First-principles data

HSE12s gives Na3Ba2CaSb2Bi [Amm2] (remark: doubtful: it includes the strain energy of another functional's geometry) a Na3Ba3Sb2Bi–Na3Ca3Sb2Bi mixing energy (P-62m endmembers as reference) of 2.562 meV/atom.